M-type lutetium orthotantalate (space group C2/c, No. 15), substitutional calcium on the tantalum site, 1 in 4 | r2SCAN | net spin moment of the cell: 3 μB | largest spin moment on one atom: 0.646 μB
Ba5Ta4O15 (space group P-3m1), Zr substituting for Ta (3-fold site), 1 in 4 | PBEsol | net spin moment of the cell: 1 μB | largest spin moment on one atom: 0.271 μB
VMn3Te8, substitutional gallium on the manganese site in a sheet, 1 in 9 | BEEF-vdW (remark: doubtful) | net spin moment of the cell: 27.49 μB
RbCrSe2 (space group R3m, No. 160), neutral selenium vacancy defect (site 2 of 2), 28-atom cell | r2SCAN | net spin moment of the cell: 23 μB | largest spin moment on one atom: 3.566 μB
NaH2I (space group P21/m), Ca substituting for Na, 25% Ca | rev-vdW-DF2 (remark: doubtful) | net spin moment of the cell: 0.375 μB | largest spin moment on one atom: 0.077 μB
In6ReO12 (space group R-3, No. 148), neutral oxygen self-interstitial, 38-atom cell | r2SCAN+rVV10 | net spin moment of the cell: 0.000 μB | largest spin moment on one atom: 0.000 μB
TiIrCoSi (space group F-43m, No. 216), substitutional magnesium on the titanium site, 12.5% Mg | vdW-DF2 (remark: not the ground state) | net spin moment of the cell: 14 μB | largest spin moment on one atom: 1.342 μB
zirconium orthogermanate (space group C2/c, No. 15), substitutional iron on the zirconium site, 1 in 4 | N12 | net spin moment of the cell: 4 μB | largest spin moment on one atom: 3.227 μB